AsNSr₃ (Pnma) was studied in r2SCAN+rVV10, where its electron density of states mass equals 0.55 m_e, its effective density of conduction states at 300 K equals 1e+19 per cm³, its distance to the next conduction band equals 0.08 eV, its hole mass equals 0.92 m_e, its hole density of states mass equals 1.5 m_e and its effective density of valence states at 300 K equals 4.5e+19 per cm³. Ba₅Fe₄La₂O₁₅Sr (Cc) was studied in r2SCAN+U, where its other spins edge below the valence band top equals 0.04 eV and its other spins edge above the conduction band bottom equals 0.12 eV. BiSb₄Sn₅ (I4/mmm) was studied in r2SCAN+rVV10, where its plasma frequency equals 8.18 eV, its rms Fermi velocity equals 13.2 ×10⁵ m/s, its resistivity times mean free path equals 10.4 ×10⁻¹⁶ Ω m², its lowest plasma frequency equals 8.15 eV, its highest plasma frequency equals 8.20 eV and its resistivity times mean free path along best axis equals 10.1 ×10⁻¹⁶ Ω m². Sr2RhTiO6 (Fm-3m) was studied in DFT (r2SCAN), where its site moments (Rh) equals 0.48 μB, its site moments (Ti) equals -0.04 μB and its site moments (O) equals 0.07 μB. Hf4PdZn3 (P4/mmm) was studied in DFT (r2SCAN), where its shear modulus equals 41.5 GPa, its Young's modulus equals 113 GPa, its Poisson ratio equals 0.36, its density equals 11.9 g/cm³, its hydrostatic bulk modulus equals 133 GPa and its universal anisotropy index equals 2.2. Within DFT (r2SCAN), Au₂BaGe₂ (I4/mmm) is found to have a states at the Fermi level of 0.47 per eV per atom. Within DFT (r2SCAN), BaCrCuS₃ (P2₁/m) is found to have a shear modulus of 35.5 GPa, a Young's modulus of 89.6 GPa, a Poisson ratio of 0.26, a density of 4.71 g/cm³, a hydrostatic bulk modulus of 60.8 GPa and a universal anisotropy index of 1.3. Within DFT (r2SCAN), CaGa₈Ni₄ (I4/mmm) is found to have a volume of 14.2 Å³ per atom. CrFeNi2 (P4/mmm) was studied in DFT (r2SCAN), where its unscreened plasma energy of free electrons equals 3.36 eV, its least unscreened plasma energy over polarisations equals 3.27 eV, its lowest plasmon equals 11.52 eV, its plasmonic quality −ε1/ε2 at 633 nm equals 0.11, its sunlight absorbed by an opaque piece equals 35 % and its daylight through a 10 nm film equals 10 %. Within r2SCAN+rVV10, NiSb₂Sr₂ (C2/m) is found to have a states at the Fermi level of 0.49 per eV per atom. As₅Ca₈S (I-4) was studied in r2SCAN+rVV10, where its mean Bader basin volume (Ca) equals 14.4 Å³, its mean Bader basin volume (As) equals 39.2 Å³ and its mean Bader basin volume (S) equals 33.9 Å³. Within DFT (r2SCAN), Ca2AgZnF8 (P-1) is found to have a field gradient Vzz (Ag) of -14.5 ×10²¹ V/m², a field gradient's asymmetry (Ag) of 0.35, a field gradient Vzz (Ca) of 0.73 ×10²¹ V/m², a field gradient's asymmetry (Ca) of 0.65, a quadrupole coupling size (Ca) of 0.716 MHz and a highest NQR line (Ca) of 0.147 MHz. H₅IrMg₂ (I4mm) was studied in hybrid DFT (HSE06), where its calculated band gap equals 1.21 eV. Within DFT (r2SCAN), CaLaZn₃ (Cmcm) is found to have a mean Bader basin volume (Ca) of 16.7 Å³, a mean Bader basin volume (La) of 24.2 Å³ and a mean Bader basin volume (Zn) of 26.7 Å³. Within DFT (r2SCAN), La6AmO12 (R-3) is found to have a largest spin moment within a sphere of 3.34 μB. Bi₄PtRh₂ (Fdd2) was studied in DFT (r2SCAN), where its states at the Fermi level per eV per atom of its element (Rh 4d) equals 0.92, its states at the Fermi level per eV per atom of its element (Pt 5d) equals 0.45, its states at the Fermi level per eV per atom of its element (Bi 6s) equals 0.078 and its states at the Fermi level per eV per atom of its element (Bi 6p) equals 0.46. C₁₃H₁₃NO₄ (P-1) was studied in r2SCAN+rVV10, where its electron effective mass equals 9.70 electron masses. Within DFT (r2SCAN), B2 RhGa (Pm-3m) is found to have a mean Bader basin volume (Rh) of 16.2 Å³ and a mean Bader basin volume (Ga) of 10.8 Å³. C₁₃H₁₅N₃O₈ (P-1) was studied in r2SCAN+rVV10, where its distance to the next valence band equals 0.00 eV. Within DFT (r2SCAN), Na3LiWO5 (P-1) is found to have an electron density of states mass of 7.8 m_e, an effective density of conduction states at 300 K of 5.5e+20 per cm³, a distance to the next conduction band of 0.03 eV, a hole mass of 4.7 m_e, a hole density of states mass of 8.8 m_e and an effective density of valence states at 300 K of 6.5e+20 per cm³. AuNi₂Pt (P4/mmm) was studied in DFT (r2SCAN), where its absorption of a small sphere in water (400 to 700 nm) equals 17 μm²/μm³ and its absorption of a small sphere in water (700 to 1350 nm) equals 3.1 μm²/μm³. Within DFT (r2SCAN), Hf4GeSiC2 (P-6m2) is found to have a resistivity times mean free path along worst axis of 15.6 ×10⁻¹⁶ Ω m². tricopper silicide (Cu₃Si) (I4/mmm) was studied in DFT (r2SCAN), where its permittivity at 633 nm (ε1) equals -13 and its permittivity at 633 nm (ε2) equals 14. Within r2SCAN+rVV10, selenium monosulfide (SeS) (P2₁2₁2₁) is found to have a hole mass (along b) of 0.95 m_e, a hole mass (along a) of 1.3 m_e and a hole mass (along c) of 7.6 m_e.